Compound; Symmetry; Case; Theory; Remark; Result
intermetallic CaSc₄Ni₅; P4/mmm; (101) face, 12.4 Å film; r²SCAN+rVV10; doubtful: it includes the strain energy of another functional's geometry; E_surf 1.93 J m-2
TaMoN; P4/nmm; (101) surface, 8.6 Å film; HSE06 hybrid DFT; doubtful: it includes the strain energy of another functional's geometry; E_surf 3.58 J m-2
intermetallic Zr₃Pt; Pm-3n; -; HSE06 hybrid DFT; -; theoretical bandgap energy 0.00 eV
Li₂BaGeO₄; I-42m; (100) face, 13.4 Å film; HSE06 hybrid DFT; -; E_surf 0.79 J m-2
NiCuSb₂ (nickel copper antimonide); P-3m1; (11-20) face, 8.1 Å film; r²SCAN+rVV10; doubtful: it includes the strain energy of another functional's geometry; E_surf 1.04 J m-2
La₂AsTe; Pmmn; -; LDA+SOC; doubtful: it includes the strain energy of another functional's geometry; E_form -1.59 eV per atom
ordered ZnS₀.₇₅Se₀.₂₅; P6₃mc; Te atom occupying a Se lattice site, 1 in 6; r2SCAN meta-GGA; -; "lattice parameter along the a axis 3.871 Å; lattice parameter c 25.34 Å; ⟨d⟩ from the doped site to its 4 NNs 2.560 Å; relative change in volume per atom 1.070 %"
TiNiCuAl; F-43m; -; EAM (force field); -; minimum optical phonon frequency ω_min at the Γ point (imaginary modes negative) 161.7 cm-1
intermetallic Nb₄RhPt₃; P4/mmm; (110) face, 9.9 Å film; rev-vdW-DF2; -; density of states N(E) averaged over approximately E_F ± 0.2 eV 0.929 states/eV per atom
MgAg₂SiTe₃S; Cm; -; r2SCAN meta-GGA; -; "transverse elastic wave velocity in the polycrystal 1.739 km/s; Θ_D (elastic) 190.6 K"
intermetallic Sr₄HgPb₂; R-3m; (0001) face, 9.2 Å film; DFT (PBEsol); -; electron affinity 2.38 eV
intermetallic ScRhGaAl₄; P4/mmm; In atom occupying an Al lattice site, 1 in 16; DFT (PBEsol); -; density of states N(E) averaged over approximately E_F ± 0.4 eV 0.294 states/eV per atom
Mg2Rh5NiB2; P4/mbm; neutral Ni vacancy, 40-atom cell, from the pure elements; DFT-LDA; doubtful: it includes the strain energy of another functional's geometry; E_form 1.46 eV
EuIn₂O₄ (europium indium oxide); C2/m; -; DFT (PBEsol); -; net magnetic moment μ 0.93 μ_B/atom
intermetallic MoCr₄; I4/m; (100) face, 12.9 Å film; DFT-LDA; -; density of states N(E) averaged over approximately E_F ± 0.2 eV 0.940 states/eV per atom
Pd9Ag2Sn; P4/mmm; neutral He interstitial, 24-atom cell; r2SCAN meta-GGA; -; density of states N(E) averaged over approximately E_F ± 0.4 eV 0.770 states/eV per atom